First-principles data

## trigonal Zr3Te4Cl4 in P3m1, #156
hybrid DFT (HSE06) results
calculated least direct gap: 1.01 eV

## tetragonal NaBiCu2F8 in I422, #97
DFT (r2SCAN) results
volume: 12.8 Å³/atom

## rhombohedral K4CdAs2 in R-3m, #166
DFT (r2SCAN) results
magnetic moment: 0.00 μB/atom

## tetragonal LaPtAuSi2 in I4mm, #107
DFT (r2SCAN) results
volume: 19.4 Å³/atom

## cubic beryllium chloride in I2_13, #199
DFT (r2SCAN) results
density: 0.56 g/cm³
energy above competing phases: 23 meV/atom
cohesive energy: 3.76 eV/atom
expt.: BeCl2 (phase not stated): density = 1.899 g/cm³ (298 K), cohesive energy = 258.9 kcal/mol, or 3.742 eV per atom

## monoclinic GaIrSe in P2_1/c, #14, no spin
r²SCAN+rVV10 results
formation energy: -0.40 eV/atom

## triclinic Fe(OH)Cl2·H2O in P1, #1
r²SCAN+rVV10 results
volume: 12.5 Å³/atom

## Ta2VCAs in Cmcm
PBEsol, harmonic results
lowest optical phonon at Γ (negative if imaginary) by PBEsol: 86 cm⁻¹
highest phonon at Γ without the LO shift by PBEsol: 698 cm⁻¹
lowest phonon among the waves that double the cell (negative if imaginary) by PBEsol: 57 cm⁻¹
most imaginary phonon (negative, or 0 if there is none) by PBEsol: 0 cm⁻¹
top of the phonon spectrum by PBEsol: 699 cm⁻¹
mean phonon frequency by PBEsol: 272 cm⁻¹

## monoclinic CaReSiO5 in C2/c, #15
DFT (r2SCAN) results
density: 5.78 g/cm³
cohesive energy: 6.15 eV/atom

## cubic vanadium dichloride in Fd-3m, #227
r²SCAN+U+rVV10 results
volume: 21.7 Å³/atom

## cubic potassium chlorate(VII) in F-43m, #216
hybrid DFT (HSE06) results
calculated least direct gap: 7.06 eV
density: 2.11 g/cm³
energy above competing phases: 114 meV/atom
expt.: density = 2.177 g/cm³ (cubic, 613 K, X-ray density, X-ray powder diffraction); KClO4 (Pnma): band gap = 6.0 eV (approximate value)

## Mg3H(BH4)5 in Cc
DD-RSH-CAM results
calculated band gap: 9.92 eV